Calculated properties

We ran MS2 on a (010)-cut slab of Ti2GaSi (about 10 Å thick (on the ordered crystal's own axes), with Cd for the outermost Ga) and found that its average DOS within approximately ±0.2 eV of the Fermi level is 0.681 states/eV per atom, its near-E_F spin polarization is -16.23 % and its largest on-site spin moment is 0.923 μ_B.

When the (10-10) surface of TiMoN2 (P-3m1) (9.9 Å film) is calculated with PBE, the average DOS within approximately ±0.2 eV of the Fermi level is 0.446 states/eV per atom.

When TiIrSi2 (0 1 0) (Pmc2_1, no. 26) (9.3 Å film) is calculated with vdW-DF-cx, the average DOS within approximately ±0.2 eV of the Fermi level is 0.671 states/eV per atom.

We ran PBEsol on fcc lanthanum metal (0 0 1) (Fm-3m, no. 225) (20.6 Å film) and found that its average DOS within approximately ±0.2 eV of the Fermi level is 1.618 states/eV per atom.

We ran PBE+D3(BJ) on a two-dimensional (2D) nanosheet of HfVS4 (C2/m, no. 12) (2 layers) and found that its average DOS within approximately ±0.2 eV of the Fermi level is 0.441 states/eV per atom, its near-E_F spin polarization is 89.27 % and its largest on-site spin moment is 0.931 μ_B.

We ran r2SCAN on ZrTiC2 (11-20) (R-3m, no. 166) (9.6 Å film) and found that its average DOS within approximately ±0.2 eV of the Fermi level is 0.314 states/eV per atom.

When C54-titanium disilicide (1 0 0) (3.6 Å film) is calculated with optB88-vdW, the average DOS within approximately ±0.2 eV of the Fermi level is 0.679 states/eV per atom.

We ran r2SCAN on CoFe (0 0 1) (Imma, no. 74) (15.9 Å film) and found that its average DOS within approximately ±0.2 eV of the Fermi level is 0.514 states/eV per atom, its near-E_F spin polarization is -52.16 % and its largest on-site spin moment is 3.080 μ_B.

When HfMoN2 (P-6m2) is calculated with r2SCAN, the average DOS within approximately ±0.2 eV of the Fermi level is 0.404 states/eV per atom and the mean magnitude of the group velocity on the Fermi surface is 4.588 10⁵ m/s.

We ran PBE on hafnium(III) nitride (10-10) (P6_3/mmc, no. 194) (5.4 Å film) and found that its average DOS within approximately ±0.2 eV of the Fermi level is 0.329 states/eV per atom.

We ran r2SCAN on Nb2WMo2 (R-3m, no. 166) and found that its average DOS within approximately ±0.2 eV of the Fermi level is 0.491 states/eV per atom.

When MnFeCo (Fmm2, no. 42) is calculated with PBE, the average DOS within approximately ±0.2 eV of the Fermi level is 1.307 states/eV per atom, the mean magnitude of the group velocity on the Fermi surface is 2.470 10⁵ m/s, the near-E_F spin polarization is 30.06 % and the largest on-site spin moment is 2.434 μ_B.